First-principles data

Compound	Symmetry	Case	Method	Remark	Result	lab value
cubic TlAu₃Ba₄	Im-3m	-	DFT-PBE	-	density 8.16 g/cm³; energy above competing phases 52 meV/atom; cohesive energy 2.95 eV/atom; states at Fermi level 0.69 per eV per atom	-
orthorhombic AgMg₅	Amm2	-	DFT-r2SCAN	-	volume 21 Å³/atom	-
La2ThTi2N6	I4/mmm	no spin	DFT-r2SCAN	-	density 7.31 g/cm³; cohesive energy 6.55 eV/atom	-
hexagonal Co₃Mn₂Y	P6/mmm	-	DFT-r2SCAN	-	largest atomic moment 3.35 μB; magnetisation 1.44 T; size of the spin polarisation at Fermi level 52 %; lead of parallel spins over the best other order 96 meV per magnetic atom	-
tetragonal CdNa₂S₂	I4₁/acd	-	DFT-r2SCAN	-	density 3.23 g/cm³; energy above competing phases 309 meV/atom; cohesive energy 2.63 eV/atom	-
monoclinic Mn₂O₃	P2₁/c	-	r2SCAN+U+rVV10	-	net magnetic moment 0.0 μB/atom	-
monoclinic TiGe₂O₆	C2	-	DFT-HSE06	-	formation energy -2.2 eV/atom	-
orthorhombic MnCuKS₂	Cccm	-	DFT-PBE	-	net magnetic moment 0.0 μB/atom	-
tetragonal AlRb₃F₆	I4/m	-	DFT-r2SCAN	-	density 3.81 g/cm³; cohesive energy 4.52 eV/atom	-
orthorhombic MoV₃O₈	Cmmm	-	DFT-r2SCAN	-	formation energy -2.5 eV/atom	-
tetragonal Cr₂NiO₄	I4₁md	-	DFT-r2SCAN	-	density 5.26 g/cm³; energy above competing phases 27 meV/atom; cohesive energy 5.33 eV/atom	Cr2NiO4 (spinel, Fd-3m): density = 5.27 g/cm³
CsSbTeO6	Imma	-	DFT-PBEsol	-	volume 15 Å³/atom	-
monoclinic PtPd₂Cu₃Tl₂O₈	C2/c	-	r2SCAN+rVV10	-	density 8.98 g/cm³; energy above competing phases 35 meV/atom; cohesive energy 4.18 eV/atom	-
cubic Fe₄Cu₃LaO₁₂	Im-3	-	r2SCAN+U	-	shear modulus 102.6 GPa; Young's modulus 264 GPa	-
rhombohedral Fe₃Co₆Ge₃O₁₆	R3m	-	r2SCAN+U	the magnetic order is undecided	largest atomic moment 3.92 μB; magnetisation 0.88 T; lead of parallel spins over the best other order -68 meV per magnetic atom	-
LuHf2TaO8	P2/c	-	DFT-r2SCAN	-	volume 11 Å³/atom	-